| formula | expt. | method | remark | result |
|---|---|---|---|---|
| CoSi(110)/YAlO₃(100) contact, fit 2 | - | r²SCAN+rVV10 with HSE06 band edges | this method failed a lab check: a barrier's change between two metals on one substrate | Schottky barrier to the conduction band 3.15 eV; Schottky barrier to the valence band 4.21 eV |
| Pd(111)/La₂O₃(0001) (A-type sesquioxide type) stack | - | r²SCAN+rVV10 with HSE06 band edges | - | Schottky barrier to the conduction band 2.95 eV |
| Nb₃Ge(100)/ferroelectric orthorhombic ZrO₂(100) contact | - | r²SCAN+rVV10 with HSE06 band edges | this method failed a lab check: a barrier's change between two metals on one substrate | Schottky barrier to the conduction band 0.942 eV; Schottky barrier to the valence band 4.56 eV |
| ZrTe₃(001)/TlBr(100) contact | - | r²SCAN+rVV10 with HSE06 band edges | this method failed a lab check: a barrier's change between two metals on one substrate | Schottky barrier to the conduction band 1.73 eV; Schottky barrier to the valence band 0.120 eV |
| Fm-3m Pt(111) on Pmn21 Cu2HgSiS4(010) | - | r²SCAN+rVV10 with HSE06 band edges | this method failed a lab check: a barrier's change between two metals on one substrate | Schottky barrier to the conduction band 0.885 eV; Schottky barrier to the valence band 0.755 eV |
| Fm-3m Pt(100) on P4/nmm BiOI(001) | - | r²SCAN+rVV10 with HSE06 band edges | this method failed a lab check: a barrier's change between two metals on one substrate | Schottky barrier to the conduction band -0.296 eV; Schottky barrier to the valence band 2.31 eV |
| GeSe monolayer on an Al(110) electrode | - | r²SCAN+rVV10 with HSE06 band edges | the sheet didn't stay whole; this method failed a lab check: a barrier's change between two contacts, against spectra | Schottky barrier to the conduction band 0.797 eV; Schottky barrier to the valence band 1.07 eV |
| amorphous Hf0.9Mg0.1O1.16N0.5 on 4H-SiC | - | r²SCAN with hybrid band edges | a learned potential made the glass; this method failed a lab check: barrier for electrons | conduction-band offset (insulator minus the semiconductor) 0.0930 eV |
| LaTe(100)/SrCO₃(101) contact | - | r²SCAN+rVV10 with HSE06 band edges | this method failed a lab check: a barrier's change between two metals on one substrate | Schottky barrier to the conduction band 1.06 eV; Schottky barrier to the valence band 5.35 eV |
| Pm-3m CoGa(110) on F-43m GaN(110) | - | r²SCAN+rVV10 with HSE06 band edges | this method failed a lab check: a barrier's change between two metals on one substrate | Schottky barrier to the conduction band 1.17 eV; Schottky barrier to the valence band 1.83 eV |
| Ta(100)/KCl(100) contact | - | r²SCAN+rVV10 with HSE06 band edges | this method failed a lab check: a barrier's change between two metals on one substrate | Schottky barrier to the conduction band 1.21 eV; Schottky barrier to the valence band 5.39 eV |
| Fe contact to Si(110) | Fe on Si: Schottky barrier for electrons 0.65 eV | r²SCAN with HSE06 band edges | - | Schottky barrier to the conduction band 0.469 eV; Schottky barrier to the valence band 0.650 eV |
| NbAs(103)/Mg₂Sn(111) contact, fit 2 | - | r²SCAN+rVV10 with HSE06 band edges | this method failed a lab check: a barrier's change between two metals on one substrate | Schottky barrier to the conduction band 0.129 eV; Schottky barrier to the valence band -0.0875 eV |
| Pm-3m TbMg(110) on F-43m CdTe(110) | - | r²SCAN+rVV10 with HSE06 band edges | this method failed a lab check: a barrier's change between two metals on one substrate; 4f levels left out | Schottky barrier to the conduction band 0.0769 eV; Schottky barrier to the valence band 1.21 eV |
| NbSe₂(0001)/TiPtGe(110) contact | - | r²SCAN+rVV10 with HSE06 band edges | this method failed a lab check: a barrier's change between two metals on one substrate | Schottky barrier to the conduction band 0.830 eV; Schottky barrier to the valence band 0.675 eV |
| Cr contact to CdSe(0001) | - | r²SCAN with HSE06 band edges | this method failed a lab check: a barrier's change between two contacts on one III–V crystal; this method failed a lab check: a barrier's change between two nitrides or other such compounds on Si or Ge | Schottky barrier to the conduction band -0.635 eV; Schottky barrier to the valence band 2.05 eV |